First-principles data

HISS predicts that a Hf interstitial in monoclinic hafnium oxide (spin state with total moment 1 μB for defect charge +1 and 0 μB for defect charge 0, metastable form of the defect at charge +1) (remark: such values missed their lab check) has a ΔE_rel at q = +1, initial geometry q = 0 of 0.84 eV, a Huang–Rhys factor in charge state +1, starting from the geometry of charge state 0 of 31, an effective phonon energy ħΩ in charge state +1, along the +1/0 configuration coordinate of 20 meV, a ΔE_rel at q = 0, initial geometry q = +1 of 0.76 eV, a Huang–Rhys factor in charge state 0, starting from the geometry of charge state +1 of 27 and an effective phonon energy ħΩ in charge state 0, along the +1/0 configuration coordinate of 21 meV. DD-r2SCAN predicts that an Ir interstitial defect in α-gallium nitride (M_tot = 1 μ_B at q = 0, M_tot = 0 μ_B at q = -1) (remark: such values missed their lab check) has a ΔE_rel at q = 0, initial geometry q = -1 of 0.60 eV, a Huang–Rhys factor in charge state 0, starting from the geometry of charge state -1 of 15, an effective phonon energy ħΩ in charge state 0, along the 0/-1 configuration coordinate of 34 meV, a ΔE_rel at q = -1, initial geometry q = 0 of 0.66 eV, a Huang–Rhys factor in charge state -1, starting from the geometry of charge state 0 of 16 and an effective phonon energy ħΩ in charge state -1, along the 0/-1 configuration coordinate of 35 meV. r2SCAN predicts that Mn on the Si site in 4H-silicon carbide (space group #186) (Si(h) site, total magnetization 4 μ_B (q = -1) and 5 μ_B (q = -2)) (remark: such values missed their lab check) has a ΔE_rel at q = -1, initial geometry q = -2 of 0.31 eV, a Huang–Rhys factor in charge state -1, starting from the geometry of charge state -2 of 4.3, an effective phonon energy ħΩ in charge state -1, along the -1/-2 configuration coordinate of 62 meV, a ΔE_rel at q = -2, initial geometry q = -1 of 0.33 eV, a Huang–Rhys factor in charge state -2, starting from the geometry of charge state -1 of 4.5 and an effective phonon energy ħΩ in charge state -2, along the -1/-2 configuration coordinate of 65 meV. DD-r2SCAN predicts that Si on N's site in β-Si3N4 (space group P63/m) (on the N site with 3 Si neighbours at a mean 1.73 Å, net spin 1 μB at charge +2 and 0 μB at charge +1) (remark: such values missed their lab check) has a ΔE_rel at q = +2, initial geometry q = +1 of 0.79 eV, a Huang–Rhys factor in charge state +2, starting from the geometry of charge state +1 of 12, an effective phonon energy ħΩ in charge state +2, along the +2/+1 configuration coordinate of 58 meV, a ΔE_rel at q = +1, initial geometry q = +2 of 0.96 eV, a Huang–Rhys factor in charge state +1, starting from the geometry of charge state +2 of 12 and an effective phonon energy ħΩ in charge state +1, along the +2/+1 configuration coordinate of 69 meV. r2SCAN gives a pair made of C on the O site and a H interstitial defect in alpha-quartz silica (M_tot = 0 μ_B at q = +1, M_tot = 1 μ_B at q = 0) (remark: such values missed their lab check) a ΔE_rel at q = +1, initial geometry q = 0 of 0.89 eV, a Huang–Rhys factor in charge state +1, starting from the geometry of charge state 0 of 17, an effective phonon energy ħΩ in charge state +1, along the +1/0 configuration coordinate of 39 meV, a ΔE_rel at q = 0, initial geometry q = +1 of 1.01 eV, a Huang–Rhys factor in charge state 0, starting from the geometry of charge state +1 of 18 and an effective phonon energy ħΩ in charge state 0, along the +1/0 configuration coordinate of 44 meV. HSE06 gives a N-vacancy complex in diamond cubic silicon (M_tot = 0 μ_B at q = +1, M_tot = 1 μ_B at q = 0) (remark: such values missed their lab check) a ΔE_rel at q = +1, initial geometry q = 0 of 0.15 eV, a Huang–Rhys factor in charge state +1, starting from the geometry of charge state 0 of 7.8, an effective phonon energy ħΩ in charge state +1, along the +1/0 configuration coordinate of 19 meV, a ΔE_rel at q = 0, initial geometry q = +1 of 0.16 eV, a Huang–Rhys factor in charge state 0, starting from the geometry of charge state +1 of 7.9 and an effective phonon energy ħΩ in charge state 0, along the +1/0 configuration coordinate of 20 meV.